When ScInN2 (R-3m) is calculated with SevenNet-l3i5 (machine-learned potential), the lowest optical phonon frequency at Γ (imaginary shown as negative) is 96.92 cm⁻¹. When Sc4InN5 (C2/m) is calculated with SevenNet-l3i5 (machine-learned potential), the lowest optical phonon frequency at Γ (imaginary shown as negative) is 131.2 cm⁻¹. We ran DFT-PBE on GeSiO4 (Cmmm) (+1.5% biaxial strain parallel to (001), zero out-of-plane strain) and found that its lowest optical phonon frequency at Γ (imaginary shown as negative) is 188.2 cm⁻¹. When monoclinic KO3Cl (P2_1/m) is calculated with DFT-PBEsol, the lowest optical phonon frequency at Γ (imaginary shown as negative) is 52.62 cm⁻¹, the mean high-frequency relative permittivity is 2.313 and the direction-averaged n(0) is 1.521. Experimentally, it has a refractive index of 1.409 (monoclinic, at 589 nm, lower of two listed indices). We ran SevenNet-l3i5 (machine-learned potential) on PtCd2Zn (P4/mmm) and found that its lowest optical phonon frequency at Γ (imaginary shown as negative) is 80.28 cm⁻¹. When GeBi3SbTe7 (P3m1) is calculated with rVV10, the lowest optical phonon frequency at Γ (imaginary shown as negative) is 12.99 cm⁻¹. When Ba2CuSe3 (P-6) is calculated with PET-OMat-S (machine-learned potential), the lowest optical phonon frequency at Γ (imaginary shown as negative) is 16.24 cm⁻¹. We ran PET-MAD-S 1.6 (machine-learned potential) on Sc4AlN5 (R-3m) and found that its lowest optical phonon frequency at Γ (imaginary shown as negative) is 134.9 cm⁻¹. When SiO2 (Imma) (+1.6% biaxial strain parallel to (100), zero out-of-plane strain) is calculated with DFT-r2SCAN, the lowest optical phonon frequency at Γ (imaginary shown as negative) is 72.37 cm⁻¹. We ran non-SCC DFTB+LJ (tight binding) on an isolated sheet of BN (+2% equibiaxial in-plane strain) and found that its lowest optical phonon frequency at Γ (imaginary shown as negative) is 709.5 cm⁻¹. When GeC (Pnnm) is calculated with SevenNet-l3i5 (machine-learned potential), the lowest optical phonon frequency at Γ (imaginary shown as negative) is 109.0 cm⁻¹. We ran PBE+D3(BJ) on AlPS2Te2 (C2) and found that its lowest optical phonon frequency at Γ (imaginary shown as negative) is 48.40 cm⁻¹. We ran PET-OMAD-S (machine-learned potential) on TaN (P6_3/mmc) (with the lattice vectors of HfN) and found that its lowest optical phonon frequency at Γ (imaginary shown as negative) is 71.42 cm⁻¹. When B2 CoGa (+1.6% uniaxial strain parallel to [111]) is calculated with DFT-PBE, the lowest optical phonon frequency at Γ (imaginary shown as negative) is 209.7 cm⁻¹. We ran rigid-ion Morse (force field) on GeZr2O6 (C2) (remark: doubtful: it relaxed to a cell whose proportions differ from the given one's by over 8%) and found that its lowest optical phonon frequency at Γ (imaginary shown as negative) is 152.1 cm⁻¹. When beta-GaS (P6_3/mmc) ((0001)-plane biaxial strain: +3%) is calculated with PBE+D3, the lowest optical phonon frequency at Γ (imaginary shown as negative) is 23.04 cm⁻¹. We ran DFT-PBEsol on an isolated sheet of CuI2 and found that its lowest optical phonon frequency at Γ (imaginary shown as negative) is 55.78 cm⁻¹. We ran SevenNet-l3i5 (machine-learned potential) on PbGeCSi (R3m) and found that its lowest optical phonon frequency at Γ (imaginary shown as negative) is 27.42 cm⁻¹. When In2AsSb (P3m1) is calculated with DFT-PBEsol, the lowest optical phonon frequency at Γ (imaginary shown as negative) is 33.04 cm⁻¹. We ran MACE-MPA-0 (machine-learned potential) on Sr3Ti2ZrO9 (P4/mmm) and found that its lowest optical phonon frequency at Γ (imaginary shown as negative) is -212.5 cm⁻¹. We ran DFT-PBE on InAuSb2 (P3m1) (with the lattice vectors of InGaSb2) and found that its lowest optical phonon frequency at Γ (imaginary shown as negative) is 20.79 cm⁻¹. We ran DFT-PBE on PbCd2SSe2 (P-3m1) and found that its lowest optical phonon frequency at Γ (imaginary shown as negative) is 23.30 cm⁻¹. When ZrPI (P3m1) is calculated with PBE+D3(BJ), the lowest optical phonon frequency at Γ (imaginary shown as negative) is 94.21 cm⁻¹. When Hf2Rh (I4/mcm) is calculated with BLYP, the lowest optical phonon frequency at Γ (imaginary shown as negative) is 70.17 cm⁻¹.